Within DFT (PBEsol), ordered Cs0.75Rb0.25H (Pm-3m, cubic) is found to have a static dielectric constant of 11.2.
Neutral antisite Co on the Al sublattice (CoAl) (8-fold site) in Ru2CoNiAl4 (R-3m, rhombohedral) (32-atom supercell, referenced to the pure elements) was studied in DFT (PBEsol), where its formation energy equals 2.18 eV.
Within DFT (PBEsol), a neutral N monovacancy (VN) (next to 2 Al and 4 Sc) in ordered Sc0.75Al0.25N (C2/m, monoclinic) (48-atom supercell, referenced to the pure elements) is found to have a formation energy of 3.25 eV.
W substituting for Al (WAl) in corundum (Al2O3) (1 out of 16) was studied in DFT (PBE), where its lattice constant a equals 4.855 Å, its lattice constant c equals 13.23 Å, its mean distance from the doped site to its 6 nearest neighbours equals 2.091 Å and its change in volume per atom equals 2.845 %.